- 4H-carborundum [No. 186], aluminum–aluminum complex (Al_Si–Al_Si), 4H polytype, charge 0, spin 1, on the quasi-cubic site of Si and the quasi-cubic site of Si, about Cs symmetry, nucleus: Si with 4 C at 1.84 to 1.89 Å, 1.84 Å from the atom with the most spin: HSE06 (remark: the ground state is unsure; probably depends on the cell's size; the isotropic part lacks core polarization) smallest-magnitude principal value of the ²⁹Si hyperfine tensor 14.0 MHz, ²⁹Si principal hyperfine coupling constant (intermediate in magnitude) 15.9 MHz, largest-magnitude principal value of the ²⁹Si hyperfine tensor 16.0 MHz
- diamond cubic Si [Fd-3m], Sn on Si's site next to interstitial Ni, charge +1, spin 1/2, about Cs symmetry, nucleus: Si with 4 Si at 2.34 to 2.36 Å, 4.57 Å from the atom with the most spin, mean of 2 alike: HSE06 (remark: sensitive to the k-mesh; the isotropic part lacks core polarization) smallest-magnitude principal value of the ²⁹Si hyperfine tensor -4.29 MHz, ²⁹Si principal hyperfine coupling constant (intermediate in magnitude) -4.92 MHz, largest-magnitude principal value of the ²⁹Si hyperfine tensor -13.6 MHz